| compound | symmetry | case | theory | remark | result |
|---|---|---|---|---|---|
| diamond-cubic Ge | Fd-3m | As on Ge's site, charge +1, no free-carrier scattering, 1e20 defects/cm³ | r²SCAN + T-matrix and Boltzmann transport | this method missed its lab check on dopants that give free carriers | reduction of the lattice thermal conductivity at 300 K 4.2 %; added thermal resistivity at 300 K 0.72 m K/kW |
| bare TiN(100) | - | pivalic acid adsorbed, 1.16 nm² cell | rev-vdW-DF2//r²SCAN+rVV10 | not checked against measurements | molecular adsorption energy (negative if bound) -1.13 eV |
| monoclinic HfO2 | - | point defect Cr_Hf, charge 0, spin 1, about C1 symmetry, nucleus: O with 3 Hf at 2.06 to 2.12 Å, 2.76 Å from the atom with the most spin | HSE06 hybrid DFT | - | isotropic ¹⁷O hyperfine coupling a -2.84 MHz; axial ¹⁷O hyperfine coupling b (A∥ = a + 2b) -1.23 MHz; quadrupole coupling eQVzz/h of ¹⁷O 2.11 MHz; field-gradient asymmetry η 0.30; net spin on the atom (in its Voronoi cell) 0.010 electrons; net s spin on the atom (in its PAW sphere) 0.001 electrons |
| dissociation of adsorbed CHCHO into adsorbed CHCO and H on Mo(111) | - | - | rev-vdW-DF2 | this method missed its lab check | activation barrier from the adsorbed reactant 0.45 eV |
| ordered Hf0.5Zr0.5O2 | P-1, No. 2 | point defect Li_i, ordered alloy | r2SCAN meta-GGA | - | Bader charge of the Li atom (defect charge +1) 0.87 e |
| amorphous Al2O3 with 7.2 OH per nm² | - | C atom (in C2F3O2; bonded to 2 O and C) of reacted CF3COOH (split into C2F3O2 (on Al) and H (on O)), coverage 0.90 per nm² | PBEsol ΔSCF on r²SCAN+rVV10 geometries | not checked against measurements; one small patch, and a learned potential made the glass; the surface is metastable, as it has a lower form; other products may be lower; less sure, as electrons probably drifted into a level that the hole pulls down | core-level C 1s binding-energy shift (relative to C bonded to 2 O and C in gaseous CF3COOH) -1.90 eV |
| Ga-doped polar orthorhombic ZrO2 (Pca2₁) with Ga on 6.25% of cation sites and charge-compensating vacancies on 1.56% of O sites | - | (111) film, +2% biaxial strain, one Zr30Ga2O63 SQS | GGA-PBEsol | not checked against measurements | mean static permittivity (at fixed strain) 32.6; static permittivity normal to the film (at fixed strain) 36.0; mean optical permittivity 5.42; static permittivity along the long axis a (at fixed strain) 22.8; static permittivity along b (at fixed strain) 33.7; static permittivity along the polar axis c (at fixed strain) 41.3 |
| the C54 TiSi2(001) / 6.8 C atoms per nm² / C54 TiSi2(001) junction | - | listed from the bottom up, close-packed rows parallel, with a the shortest axis and c the longest | LAK + Landauer transport | the same calculation in r2SCAN missed its lab check on sharp joins of pure metals; an idealized interface; a lower structure may exist | specific resistance 2.88 fΩ m²; mean electron reflection probability 61.0 %; Landauer conductance per area 0.2119 ×10¹⁵ S/m² |
| amorphous 3:1:1 indium-gallium-zinc oxide | - | O atom (bonded to 2 In and 1 Ga; 2.95 Å from the defect) at an O vacancy (charge +2; the missing O was bonded to 3 In and 1 Ga; nearest metals Ga at 2.1 Å, In at 2.5 Å, In at 2.5 Å, In at 2.7 Å and In at 3.3 Å) | r2SCAN meta-GGA | not checked against measurements; a learned potential made the glass; without the cell's charged background, about 0.2 eV higher per unit of positive charge; with the core hole its sign may differ | initial-state O 1s binding-energy shift (relative to its element's mean in the defect-free film) -0.01 eV; initial-state O 1s binding-energy shift (relative to the same atom without the defect) 0.07 eV |
| Ba1 Ir2 P2 | I4/mmm, No. 139 | r2SCAN-relaxed structure | LAK + Boltzmann transport with a constant mean free path | not checked against measurements | transverse orbital magnetoresistance Δρ/ρ (averaged over three axes, with field times mean free path at 100 T nm) 0.70 %; transverse orbital magnetoresistance Δρ/ρ (averaged over three axes, with field times mean free path at 1000 T nm) 25 %; longitudinal orbital magnetoresistance Δρ/ρ (averaged over three axes, with field times mean free path at 100 T nm) 0.28 %; longitudinal orbital magnetoresistance Δρ/ρ (averaged over three axes, with field times mean free path at 1000 T nm) 11 % |
| Hf0.75Zr0.25O2 in the tetragonal P42/nmc structure with Al replacing 12.5% of the cations, charge-balanced by vacancies on 3.12% of the O sites | - | zero pressure, one Hf21Zr7Al4O62 SQS | DFT-LDA | not checked against measurements; the tetragonal cell is distorted, and is tetragonal only on average | shortest edge of the pseudocubic cell 4.996 Å; middle edge of the pseudocubic cell 4.999 Å; longest edge of the pseudocubic cell 5.101 Å |
| tetragonal (P42/nmc) HfO2 with Sn on 6.25% of the cation sites | - | clamped to the polar phase's (111) plane at +2% biaxial strain, in its own lowest orientation, one quasi-random Hf30Sn2O64 cell | GGA-PBEsol | not checked against measurements; the tetragonal cell is distorted, and is tetragonal only on average | shortest edge of the pseudocubic cell 5.076 Å; middle edge of the pseudocubic cell 5.090 Å; longest edge of the pseudocubic cell 5.203 Å |
| Si0.5Ge0.5(100)-(2×1), with one Cl on each dimer atom versus amorphous SiO2 with 4.1 OH per nm² | - | initial uptake of SiHCl3 with no inhibitor, precursor gas at 10 Pa | transition-state theory on rev-vdW-DF2//r²SCAN+rVV10 (no better than guessing on published processes) | this method missed its lab check on sticking probabilities; first steps on ideal surfaces, not a film's selectivity; one patch of a glass that a learned potential made; the limits are for a further step that takes 1 s or no time; the slab has a lower form; this approach missed its lab check on selectivity; uptake on Cl-terminated SiGe may be too low | lower limit of log10 of the uptake rate on Cl-terminated SiGe over that on SiO2 (400 °C) -19.1; lower limit of log10 of the uptake rate on Cl-terminated SiGe over that on SiO2 (500 °C) -18.2; lower limit of log10 of the uptake rate on Cl-terminated SiGe over that on SiO2 (600 °C) -17.5; upper limit of log10 of the uptake rate on Cl-terminated SiGe over that on SiO2 (400 °C) -7.5; upper limit of log10 of the uptake rate on Cl-terminated SiGe over that on SiO2 (500 °C) -6.4; upper limit of log10 of the uptake rate on Cl-terminated SiGe over that on SiO2 (600 °C) -5.5 |
| amorphous In-Ga-Zn oxide (In:Ga:Zn = 2:1:2) | - | O atom (bonded to 2 In, 1 Ga and 1 Zn; 2.91 Å from the defect) at an O vacancy (charge 0; the missing O was bonded to 2 In and 2 Zn; nearest metals Zn at 1.6 Å, Zn at 1.7 Å, In at 1.9 Å, In at 2.6 Å and Ga at 3.4 Å) | HSE06 on r²SCAN geometries | such values missed their lab check; a learned potential made the glass; the sign means little, as η is near 1 | quadrupole coupling C_Q of ¹⁷O -2.73 MHz |
| amorphous SiO2 of low density | - | one He atom, at one cell's bottleneck, centred 2.83 Å from the nearest atom of the undisturbed glass, closest contact He to O 2.85 Å, at the transition state | r²SCAN+rVV10 | the glass is a bond-switching model; what the saddle joins is unconfirmed | Bader charge of He -0.01 e; largest displacement of an atom of the glass 0.02 Å; strain energy of the glass 0.00 eV |
| hydrogenated amorphous silicon carbon nitride (SiCN:H) with 39 at.% H (model composition Si36N22C28H54) | - | reaction Si-N + NH3 → Si-NH2 + H-N of one molecule with one Si-N bond, at one 1.72 Å bond picked as typical, with the attacked Si bonded to 2 N and 2 C, and the leaving N to 3 Si at angles of 113° and 121° to the bond, with the molecule beside it, before it reacts | r²SCAN+rVV10 | the glass is a bond-switching model | Bader charge of the attacked Si 2.95 e; Bader charge of the leaving N -2.33 e; Bader charge of the molecule's N -1.18 e; Bader charge of the transferred H 0.40 e |
| amorphous In-Zn oxide (In:Zn = 2:1) | - | O atom (bonded to 3 In; 2.42 Å from the defect) at interstitial H (charge -1; as H on metal; nearest metals In at 1.8 Å, In at 2.1 Å, In at 2.7 Å, Zn at 3.1 Å and Zn at 3.4 Å) | LAK on r²SCAN geometries | such values missed their lab check; a learned potential made the glass; usually not the lowest form at this charge; the sign means little, as η is near 1 | quadrupole coupling C_Q of ¹⁷O 4.15 MHz |
| bare Ir(111) surface | - | surface Ir atom (bonded to 9 Ir, and to Cl of the adsorbate; 0.1 Å above the adsorbate-free surface's top heavy atom; one of 2 alike) beside intact adsorbed TiCl4, coverage 0.98 × 10¹⁴ cm⁻² | RPBE ΔSCF on r²SCAN+rVV10 geometries | its lab check passed, but had no case like this | core-level Ir 4f7/2 binding energy (from the Fermi level, calibrated to one measured line) 60.60 eV; core-level Ir 4f7/2 binding-energy shift (relative to the substrate's own line) -0.21 eV |
| perovskite-phase SrTiO3 with Zr occupying 1 of the Ti sites in 8 formula units | - | stress σ = 0 | r²SCAN+rVV10 | not checked against measurements | energy relative to 0.875 perovskite SrTiO3 + 0.125 perovskite SrZrO3 44.7 meV per formula unit |
| pristine Ru(0001) | - | reaction SiMe2(tBu)(NMe2) → SiMe2(tBu)* + NMe2* (SiMe2(tBu)(NMe2) = (tert-butyl)(dimethylamino)dimethylsilane), 1.01 nm² supercell | optB88-vdW//r²SCAN+rVV10 | r2SCAN+rVV10 missed its lab check on barriers; a lower path may exist; crowded by its periodic images | activation barrier (from the adsorbed state) 1.34 eV; transition-state energy (relative to the separated reactants) 0.30 eV |
| glassy InGaZnO4 | - | H atom (of a hydroxyl; nearest O at 0.982 and 1.93 Å; its O has Ga at 1.86 Å (which has 5 O), In at 2.14 Å (5 O)) at interstitial H (charge -1; as a hydroxyl; nearest metals Ga at 2.3 Å, In at 2.8 Å, In at 2.9 Å, In at 3.2 Å and In at 3.3 Å) | r2SCAN meta-GGA | such values missed their lab check, which had only other elements; a learned potential made the glass; it may ionize in a larger cell; metals trap two of the electrons, and in HSE06 such forms are almost never as stable as charge +1 | quadrupole coupling C_Q of ²H 0.244 MHz; field-gradient asymmetry η 0.08 |
| amorphous SiOCN (hydrogen content 11 at.%, cell composition Si40O40N18C10H14) | - | one NO molecule, lowest-energy interstitial site of one cell, centre 3 Å from the nearest pristine host atom, shortest contact with the host O···H 2.45 Å | PBE0-D3(BJ) on r²SCAN+rVV10 geometries | not checked against measurements; the glass is a bond-switching model; the search can miss sites where the gas takes an electron or reacts | solution energy (from the free gas, negative if bound) -0.31 eV |
| Si–N bond-breaking step in wet etching of silicon nitride by aqueous HF2⁻ (SiF-NH at one corner of a Si4(NH)6 cage cluster, H at the others) | - | 3 additional explicit H₂O, etchant at 1 mol L⁻¹, associative reaction path | B3LYP-D4/C-PCM | this method missed its lab check; ωB97M-V's Si-N barriers are far below those from measured etch rates | Gibbs energy rise at 25 °C (between the two points that set ωB97M-V's barrier) 34.9 kJ/mol |
| bixbyite In2O3 | Ia-3, No. 206 | interstitial S (S_i) diffusion, path: the lowest for long-range travel, charge +2 | HSE06 hybrid DFT | not checked against measurements | migration barrier 1.51 eV |
| conversion of CH3C(O)OOH and Ge(OH)3(GeH3) to CH3COOH and Ge(OH)3(OGeH3) in an aqueous medium | - | 1 M undissociated species in pure water, implicit solvent only | ωB97M-V/SMD//B3LYP-D4 | checked against only a few measurements | Gibbs energy of reaction at 25 °C -367.4 kJ/mol; electronic energy of reaction -373.1 kJ/mol |
| reaction in water of the HF2⁻ anion with the silicon nitride model compound Si(NH2)3-NHSi(OH)3 to break the Si–N bond | - | 3 additional explicit H₂O, etchant at 1 mol L⁻¹, associative reaction path | PBE0-D3(BJ)/SMD//B3LYP-D4 | this method missed its lab check | Gibbs energy of the third intermediate relative to the separated reactants (adduct, 25 °C) -4.1 kJ/mol; Gibbs energy of the fourth transition state relative to the separated reactants (Si-N breaks, 25 °C) 2.1 kJ/mol; Gibbs energy of the product complex relative to the separated reactants (25 °C) -50.0 kJ/mol |
| excess Rh atom in non-crystalline W4N | - | largest interstitial voids as initial sites, relaxed, arithmetic mean over sites | r2SCAN meta-GGA | this method missed its lab check; a learned potential made the glass; single hops understate the barrier to diffusion | barrier of the easiest single hop 1.98 eV; solution energy at the easiest hop's saddle (against bulk Rh) 2.36 eV |
| electron-impact dissociative attachment of RhCl(OH) gas forming Rh(OH) and Cl⁻ | - | - | B2GP-PLYP-D3(BJ)//ωB97X-D3(BJ) | not checked against measurements | thermochemical threshold energy at 0 K -0.05 eV |
| Si-N bond-breaking reaction in wet etching of silicon nitride (modeled as a Si(NH2)3-NH2 cluster) by aqueous OH⁻ with N(CH3)4⁺ | - | explicit solvation by 3 extra waters, 1 molar etchant in preassociated form, associative channel | r²SCAN-D4/SMD//B3LYP-D4 | this method missed its lab check; in ωB97M-V/SMD it lies below a neighboring minimum, so is no barrier from that side | Gibbs energy of the second transition state relative to the separated reactants (H transfer, 25 °C) 27.8 kJ/mol |
| isolated Al atom on suspended defect-free single-layer 2H-WSe2, strained 2% biaxially in tension | - | - | r²SCAN+rVV10 | this method missed its lab check | binding energy (at its deepest site, against the free atom, positive if bound) 1.22 eV; energy relative to bulk Al (at its deepest site) 2.51 eV |
| amorphous Al2O3 with an amorphous ZrO2 overlayer | - | interstitial H (charge -1; 0.3 Å into the amorphous ZrO2 from the interface; nearest its centre are H at 0.0 Å, Al at 1.7 Å and Zr at 1.9 Å) in a stack | PBEsol on HSE06 geometries | atoms' shifts narrowly missed their lab check; one small model of the interface | initial-state Al 2p binding-energy shift caused by the defect (one atom 3.4 Å from the defect's centre) -0.24 eV; initial-state O 1s binding-energy shift caused by the defect (one atom 3.5 Å from the defect's centre, the lower in value of 2 sorts there) -0.37 eV; initial-state O 1s binding-energy shift caused by the defect (one atom 3.5 Å from the defect's centre, the higher in value of 2 sorts there) -0.15 eV |
| regular Si-N bond near the interface of nitrided SiO2 on the polar faces of 4H-SiC | - | 0.3 Å into the amorphous SiO2 from interface 1, the Si face, (0001), of 4H-SiC against nitrided SiO2, total charge 0, reaction: Si-N + H2 → Si-H + H-N | RPBE | one path at one site in one model; not checked against measurements | energy of the initial state relative to the neutral site alone and H2 in the gas 0.99 eV; energy of the final state relative to the neutral site alone and H2 in the gas 1.74 eV |